Simulation summary

r2SCAN+U run on CuVF6 [P4/mmm] finished: theoretical energy band gap = 0.00 eV
r2SCAN run on Sr2VN3 [C2/c] finished: net magnetic moment μ = 0.00 μB/atom
r2SCAN+U run on tetragonal MgV₂O₄ [I-4] finished: mass density = 3.23 g/cm3, energy above the convex hull of competing phases = 318 meV/atom; vs lab value: MgV2O4 (spinel, Fd-3m): density = 4.246 g/cm³ (X-ray density)
HSE06 run on orthorhombic CaBiF₇ [Imma] finished: theoretical direct gap Eg^dir = 4.22 eV, mass density = 3.09 g/cm3, energy above the convex hull of competing phases = 19 meV/atom
HSE06 run on orthorhombic K₂BaMgBi₂ [Pmc2₁] finished: theoretical direct gap Eg^dir = 0.55 eV
vdW-DF3-opt2 run on monoclinic Bi₂InGaO₆ [Cm] finished: theoretical energy band gap = 2.06 eV
r2SCAN+U run on KNi2F7 [Imma] finished: cell volume per atom = 13.4 Å³/atom
HSE06 run on cubic potassium hexafluorogallate [Fm-3m] finished: formation energy = -2.91 eV/atom
r2SCAN+U run on orthorhombic vanadium antimonate [Cmcm] finished: theoretical energy band gap = 1.43 eV
r2SCAN run on orthorhombic BaZn₂BiAs [Pnma] finished: mass density = 6.93 g/cm3, energy above the convex hull of competing phases = 3 meV/atom, atomization energy per atom = 2.69 eV/atom, density of states at the Fermi energy = 0.01 per eV per atom
r2SCAN+rVV10 run on rhombohedral NaDySe₂ [R-3m] finished: cell volume per atom = 25.0 Å³/atom
r2SCAN run on monoclinic Tl₃CuF₆ [C2/m] finished: mass density = 7.63 g/cm3, energy above the convex hull of competing phases = 54 meV/atom, atomization energy per atom = 3.43 eV/atom